Simulation summary

compound, symmetry, case, functional, remark, "log₁₀ D*(Be) (value or upper bound, 1200 K, 2% Be vacancies, uMLIP MD) [cm²/s]"
NbBeB, "P-6m2, #187", "element: Be, temperature: 1200, vacancies: 2", "PET-MAD, by classical dynamics", an upper limit, -7.86